Simulation summary

- amorphous In-Zn oxide (In:Zn = 1:3), 18 In atoms, defect-free, quenched sample 7: HSE06 on r²SCAN geometries (remark: such values missed their lab check, which had only other elements; a learned potential made the glass) mean size of the quadrupole coupling C_Q of ¹¹⁵In (over all) 193 MHz, mean size of the quadrupole coupling C_Q of ¹¹⁵In (over the 10 bonded to 5 O) 196 MHz, mean size of the quadrupole coupling C_Q of ¹¹⁵In (over the 7 bonded to 6 O) 189 MHz